1. LaBi2FeO6 (R3): LDA (VWN) largest local spin magnetic moment μ_spin 3.843 μB
2. Si6GeC5 (P31m): LAK directional harmonic mean hole mass ⟨1/m_h*⟩⁻¹ 0.527 m_0
3. CoZnSi2As2 (#160): SevenNet-l3i5 (machine-learned potential) (remark: doubtful: it relaxed to a cell whose proportions differ from the given one's by over 8%) mean atomic volume 16.2 Å³/atom
4. spinel CuCo2O4, (001)-plane biaxial strain: +1.6%, cell clamped out of plane: PET-OMat-S (machine-learned potential) total energy per atom referenced to zero strain 6.111 meV atom⁻¹, average in-plane normal stress (+ tensile, − compressive) 6.245 GPa
5. HfMoN2 (#187): DFT (PBE) (remark: doubtful) avg. Fermi velocity v_F 2.719 10⁵ m/s
6. IrCuAl (#216): MS2 near-Fermi-level density of states (DOS, window half-width ≈ 0.2 eV) 0.448 states/eV per atom, avg. Fermi velocity v_F 4.977 10⁵ m/s
7. ordered Hf0.8Ti0.2C (#71), (100) plane strained biaxially by +0.8%: r2SCAN meta-GGA near-Fermi-level density of states (DOS, window half-width ≈ 0.2 eV) 0.123 states/eV per atom, total energy per atom referenced to zero strain 2.699 meV atom⁻¹, average in-plane normal stress (+ tensile, − compressive) 4.540 GPa
8. Sc5InN6 (#10), uniaxial ε_[010] = +2%, ε_⊥ = 0: DFT (PBE) (remark: doubtful) total energy per atom referenced to zero strain 5.343 meV atom⁻¹
9. FeS (P4/nmm): PET-OMat-S (machine-learned potential) (remark: doubtful: it includes the strain energy of another functional's geometry) ΔH_f -0.52 eV atom⁻¹ [experimental value: FeS (phase not stated): formation enthalpy = -95.12 kJ/mol (298.15 K)]
10. Mg2SnSiO6 (#146): MACE-MPA-0 (machine-learned potential) bulk modulus K 155 GPa
11. ZrSiN2O (P21): DFT (PBE) ΔH_f -1.77 eV atom⁻¹
12. ScInAl2O6 (R3), -1% biaxial strain in the (0001) plane: DFT (PBE) electron band mass 0.43 m_0
13. ordered Cd0.5Zn0.5O (#156): AM05 lowest optical phonon frequency at Γ (imaginary shown as negative) 69.05 cm-1
14. bcc Ta: DFT (PBE) unit cell dimension a 3.316 Å, ρ_calc 16.49 g/cm³, avg. NN distance r_NN 2.871 Å, shortest bond length from Ta to its first coordination sphere 2.871 Å, longest Ta–neighbour distance in the first coordination sphere 2.871 Å [experimental value: a = 3.303 Å (cubic), density = 16.654 g/cm³ (at STP)]
15. HfZrO4 (P21), -1.2% biaxial strain in the (001) plane: DFT (PBEsol) unit cell dimension a 5.042 Å, b 5.125 Å, c 5.326 Å, ρ_calc 8.159 g/cm³, avg. NN distance r_NN 2.058 Å, shortest bond length from O to its first coordination sphere 2.015 Å
16. ZrOS (F-43m): CHGNet 0.3.0 (machine-learned potential) (remark: without LO-TO splitting) highest Γ-point phonon frequency 390 cm-1